## aqueous cleavage of the Ge-O bond of Ge(GeH3)3-OGeH3 (a cluster model of germanium's native oxide) by F⁻, associative pathway, 3 additional explicit waters, etchant concentration 1 mol/L
r2SCAN-D4/SMD//B3LYP-D4 results
remark: this method missed its lab check; the change with temperature is unreliable; rough, as its top isn't a saddle
decadic logarithm of the Eyring–Polanyi rate per bond in s⁻¹ at 80 °C with etchant at 1 mol dm⁻³: -0.3

## the aqueous cleavage of the Si-O bond of Si(OSiH3)F2-OSiH3 (a cluster model of SiO2) by acid hydrolysis with H3O⁺, 6 further explicit waters, etchant at 1 mol/L, associative path
PBE0-D3(BJ)/SMD//B3LYP-D4 results
remark: this method missed its lab check; the change with temperature is unreliable; probably too high, as the hydronium must stay beside the bond
decadic logarithm of the Eyring–Polanyi rate per bond in s⁻¹ at 80 °C with etchant at 1 mol dm⁻³: 1.8
decadic logarithm of the Eyring–Polanyi rate per bond in s⁻¹ at 160 °C with etchant at 1 mol dm⁻³: 1.9

## the aqueous cleavage of the Si-Br bond of Si(SiH3)3-Br (a cluster model of silicon after a halogen's etch) by HF2⁻, 3 further explicit waters, etchant at 1 mol/L, associative path
r2SCAN-D4/SMD//B3LYP-D4 results
remark: this method missed its lab check; the change with temperature is unreliable; rough, as its top isn't a saddle
decadic logarithm of the Eyring–Polanyi rate per bond in s⁻¹ at 80 °C with etchant at 1 mol dm⁻³: 8.3

## aqueous reaction Ga(OH)2(H2O)-OSi(OH)3 + H3PO4 (Ga–O cleavage, Ga silicate cluster model), 3 additional explicit H₂O, etchant at 1 mol L⁻¹, path starting with binding of the new group at the metal center
PBE0-D3(BJ)/SMD//B3LYP-D4 results
remark: this method missed its lab check; the change with temperature is unreliable; the metal has fewer neighbors than in many solids, so may react far more easily than its film; the metal may hold too few waters; ωB97M-V's barriers on metals are below measured ones; forms with a further bridge, which can be much lower, were left out
decadic logarithm of the Eyring–Polanyi rate per bond in s⁻¹ at 80 °C with etchant at 1 mol dm⁻³: 9.5
decadic logarithm of the Eyring–Polanyi rate per bond in s⁻¹ at 160 °C with etchant at 1 mol dm⁻³: 9.4

## the aqueous cleavage of the Mo-O bond of MoO2(OH)-OMoO2OH (a cluster model of MoO3) by Cl⁻, 3 further explicit waters, etchant at 1 mol/L, a path on which the metal first binds the new group
PBE0-D3(BJ)/SMD//B3LYP-D4 results
remark: this method missed its lab check; the change with temperature is unreliable; the vibrations don't confirm a saddle; the metal has fewer neighbors than in many solids, so may react far more easily than its film; the metal may hold too few waters; ωB97M-V's barriers on metals are below measured ones; forms with a further bridge, which can be much lower, were left out
decadic logarithm of the Eyring–Polanyi rate per bond in s⁻¹ at 80 °C with etchant at 1 mol dm⁻³: 9.2